Computed values

Task: estimate the r²SCAN result for Mg4Au2In5 [P2/m].
Answer: orbital-resolved DOS at EF for Au 5d (eV⁻¹ per Au atom) 0.046, orbital-resolved DOS at EF for In 5s (eV⁻¹ per In atom) 0.096 and orbital-resolved DOS at EF for In 5p (eV⁻¹ per In atom) 0.39

Q: What does r²SCAN give for Ga3Sn [Fm-3m]?
A: The orbital-resolved DOS at EF for Ga 4s (eV⁻¹ per Ga atom) is 0.11, the orbital-resolved DOS at EF for Ga 4p (eV⁻¹ per Ga atom) is 0.35, the orbital-resolved DOS at EF for Sn 5s (eV⁻¹ per Sn atom) is 0.10 and the orbital-resolved DOS at EF for Sn 5p (eV⁻¹ per Sn atom) is 0.31.

Q: What does r²SCAN give for tetragonal Al2 Hf1 Nb2 [P4/mbm]?
A: The orbital-resolved DOS at EF for Hf 5d (eV⁻¹ per Hf atom) is 0.61, the orbital-resolved DOS at EF for Nb 4d (eV⁻¹ per Nb atom) is 0.89 and the orbital-resolved DOS at EF for Al 3p (eV⁻¹ per Al atom) is 0.094.

Task: estimate the r2SCAN+rVV10 result for monoclinic As1 Ba1 Sb2 [C2/m].
Answer: orbital-resolved DOS at EF for Ba 5d (eV⁻¹ per Ba atom) 0.10, orbital-resolved DOS at EF for Sb 5s (eV⁻¹ per Sb atom) 0.009, orbital-resolved DOS at EF for Sb 5p (eV⁻¹ per Sb atom) 0.15, orbital-resolved DOS at EF for As 4s (eV⁻¹ per As atom) 0.028 and orbital-resolved DOS at EF for As 4p (eV⁻¹ per As atom) 0.082

Task: estimate the r²SCAN result for Y2Pt3InSi4 [P-4m2].
Answer: orbital-resolved DOS at EF for Y 4d (eV⁻¹ per Y atom) 0.41, orbital-resolved DOS at EF for Pt 5d (eV⁻¹ per Pt atom) 0.15, orbital-resolved DOS at EF for In 5s (eV⁻¹ per In atom) 0.023, orbital-resolved DOS at EF for In 5p (eV⁻¹ per In atom) 0.12 and orbital-resolved DOS at EF for Si 3p (eV⁻¹ per Si atom) 0.19

Task: estimate the r²SCAN result for cubic C1 Ru6 Ta2 [Fm-3m].
Answer: orbital-resolved DOS at EF for Ta 5d (eV⁻¹ per Ta atom) 0.16, orbital-resolved DOS at EF for Ru 4d (eV⁻¹ per Ru atom) 0.56 and orbital-resolved DOS at EF for C 2p (eV⁻¹ per C atom) 0.069

Q: What does r²SCAN give for ScPd14Au [P4/mmm]?
A: The orbital-resolved DOS at EF for Sc 3d (eV⁻¹ per Sc atom) is 0.095, the orbital-resolved DOS at EF for Pd 4d (eV⁻¹ per Pd atom) is 1.33 and the orbital-resolved DOS at EF for Au 5d (eV⁻¹ per Au atom) is 0.22.

Q: What does r²SCAN give for tetragonal Ga7 Ni1 Y2 [P4mm]?
A: The orbital-resolved DOS at EF for Y 4d (eV⁻¹ per Y atom) is 0.31, the orbital-resolved DOS at EF for Ni 3d (eV⁻¹ per Ni atom) is 0.25, the orbital-resolved DOS at EF for Ga 4s (eV⁻¹ per Ga atom) is 0.046 and the orbital-resolved DOS at EF for Ga 4p (eV⁻¹ per Ga atom) is 0.15.

Task: estimate the r²SCAN result for tetragonal Nb1 Ni15 Sn4 [P4/mmm].
Answer: orbital-resolved DOS at EF for Nb 4d (eV⁻¹ per Nb atom) 0.12, orbital-resolved DOS at EF for Ni 3d (eV⁻¹ per Ni atom) 0.21, orbital-resolved DOS at EF for Sn 5s (eV⁻¹ per Sn atom) 0.002 and orbital-resolved DOS at EF for Sn 5p (eV⁻¹ per Sn atom) 0.15

Task: estimate the r²SCAN result for monoclinic Cu2 Pt1 Ti1 Zn1 [P2₁/m].
Answer: orbital-resolved DOS at EF for Ti 3d (eV⁻¹ per Ti atom) 0.99, orbital-resolved DOS at EF for Pt 5d (eV⁻¹ per Pt atom) 0.18, orbital-resolved DOS at EF for Cu 3d (eV⁻¹ per Cu atom) 0.092 and orbital-resolved DOS at EF for Zn 3d (eV⁻¹ per Zn atom) 0.010

Task: estimate the r²SCAN result for tetragonal Ga3 Ni4 Ti1 [P4/mmm].
Answer: orbital-resolved DOS at EF for Ti 3d (eV⁻¹ per Ti atom) 0.96, orbital-resolved DOS at EF for Ni 3d (eV⁻¹ per Ni atom) 0.55, orbital-resolved DOS at EF for Ga 4s (eV⁻¹ per Ga atom) 0.052 and orbital-resolved DOS at EF for Ga 4p (eV⁻¹ per Ga atom) 0.25

Task: estimate the r²SCAN result for V4Si2CN [P-3m1].
Answer: orbital-resolved DOS at EF for V 3d (eV⁻¹ per V atom) 1.14, orbital-resolved DOS at EF for Si 3p (eV⁻¹ per Si atom) 0.19, orbital-resolved DOS at EF for C 2p (eV⁻¹ per C atom) 0.047 and orbital-resolved DOS at EF for N 2p (eV⁻¹ per N atom) 0.097

Task: estimate the r²SCAN result for monoclinic P1 S2 Sn1 Y4 [P2/m].
Answer: orbital-resolved DOS at EF for Y 4d (eV⁻¹ per Y atom) 0.42, orbital-resolved DOS at EF for Sn 5s (eV⁻¹ per Sn atom) 0.002, orbital-resolved DOS at EF for Sn 5p (eV⁻¹ per Sn atom) 0.28, orbital-resolved DOS at EF for P 3p (eV⁻¹ per P atom) 0.064 and orbital-resolved DOS at EF for S 3p (eV⁻¹ per S atom) 0.062

Q: What does r2SCAN+U give for orthorhombic Fe1 Mn2 O5 [Cmcm]?
A: The orbital-resolved DOS at EF for Mn 3d (eV⁻¹ per Mn atom) is 0.22, the orbital-resolved DOS at EF for Fe 3d (eV⁻¹ per Fe atom) is 0.10 and the orbital-resolved DOS at EF for O 2p (eV⁻¹ per O atom) is 0.081.

Q: What does r²SCAN give for hexagonal Al2 In3 Zr3 [P-62m]?
A: The orbital-resolved DOS at EF for Zr 4d (eV⁻¹ per Zr atom) is 0.95, the orbital-resolved DOS at EF for In 5s (eV⁻¹ per In atom) is 0.013, the orbital-resolved DOS at EF for In 5p (eV⁻¹ per In atom) is 0.11 and the orbital-resolved DOS at EF for Al 3p (eV⁻¹ per Al atom) is 0.14.

Task: estimate the r²SCAN result for Zr2Ni3Zn9 [C2/c].
Answer: orbital-resolved DOS at EF for Zr 4d (eV⁻¹ per Zr atom) 1.07, orbital-resolved DOS at EF for Ni 3d (eV⁻¹ per Ni atom) 0.42 and orbital-resolved DOS at EF for Zn 3d (eV⁻¹ per Zn atom) 0.011

Task: estimate the r²SCAN result for Ca2RhGa2 [C2/m].
Answer: orbital-resolved DOS at EF for Ca 3d (eV⁻¹ per Ca atom) 0.29, orbital-resolved DOS at EF for Rh 4d (eV⁻¹ per Rh atom) 0.35, orbital-resolved DOS at EF for Ga 4s (eV⁻¹ per Ga atom) 0.031 and orbital-resolved DOS at EF for Ga 4p (eV⁻¹ per Ga atom) 0.52

Task: estimate the r2SCAN+rVV10 result for rhombohedral N1 S3 Te3 Y8 [R-3m].
Answer: orbital-resolved DOS at EF for Y 4d (eV⁻¹ per Y atom) 0.55, orbital-resolved DOS at EF for N 2p (eV⁻¹ per N atom) 0.022, orbital-resolved DOS at EF for Te 5s (eV⁻¹ per Te atom) 0.004, orbital-resolved DOS at EF for Te 5p (eV⁻¹ per Te atom) 0.046 and orbital-resolved DOS at EF for S 3p (eV⁻¹ per S atom) 0.047

Task: estimate the r²SCAN result for CaPt2Ga2 [P4/nmm].
Answer: orbital-resolved DOS at EF for Ca 3d (eV⁻¹ per Ca atom) 0.37, orbital-resolved DOS at EF for Pt 5d (eV⁻¹ per Pt atom) 0.24, orbital-resolved DOS at EF for Ga 4s (eV⁻¹ per Ga atom) 0.068 and orbital-resolved DOS at EF for Ga 4p (eV⁻¹ per Ga atom) 0.47

Task: estimate the r²SCAN result for monoclinic Ag1 Ga3 Sc6 [P2₁/m].
Answer: orbital-resolved DOS at EF for Sc 3d (eV⁻¹ per Sc atom) 0.92, orbital-resolved DOS at EF for Ag 4d (eV⁻¹ per Ag atom) 0.088, orbital-resolved DOS at EF for Ga 4s (eV⁻¹ per Ga atom) 0.017 and orbital-resolved DOS at EF for Ga 4p (eV⁻¹ per Ga atom) 0.25

Task: estimate the r²SCAN result for orthorhombic Ag1 Au2 In2 [Pmmn].
Answer: orbital-resolved DOS at EF for Ag 4d (eV⁻¹ per Ag atom) 0.053, orbital-resolved DOS at EF for Au 5d (eV⁻¹ per Au atom) 0.075, orbital-resolved DOS at EF for In 5s (eV⁻¹ per In atom) 0.10 and orbital-resolved DOS at EF for In 5p (eV⁻¹ per In atom) 0.39

Q: What does r²SCAN give for trigonal Ba3 O9 Te2 Zn1 [P-3m1]?
A: The orbital-resolved DOS at EF for Ba 5d (eV⁻¹ per Ba atom) is 0.001, the orbital-resolved DOS at EF for Zn 3d (eV⁻¹ per Zn atom) is 0.002, the orbital-resolved DOS at EF for Te 5s (eV⁻¹ per Te atom) is 0.035, the orbital-resolved DOS at EF for Te 5p (eV⁻¹ per Te atom) is 0.010 and the orbital-resolved DOS at EF for O 2p (eV⁻¹ per O atom) is 0.014.

Task: estimate the r²SCAN result for tetragonal Fe1 Ru1 Ta6 [I4/mmm].
Answer: orbital-resolved DOS at EF for Ta 5d (eV⁻¹ per Ta atom) 0.41, orbital-resolved DOS at EF for Fe 3d (eV⁻¹ per Fe atom) 0.33 and orbital-resolved DOS at EF for Ru 4d (eV⁻¹ per Ru atom) 0.24

Task: estimate the r²SCAN result for monoclinic Ag6 Sn5 [C2/c].
Answer: orbital-resolved DOS at EF for Ag 4d (eV⁻¹ per Ag atom) 0.061, orbital-resolved DOS at EF for Sn 5s (eV⁻¹ per Sn atom) 0.088 and orbital-resolved DOS at EF for Sn 5p (eV⁻¹ per Sn atom) 0.53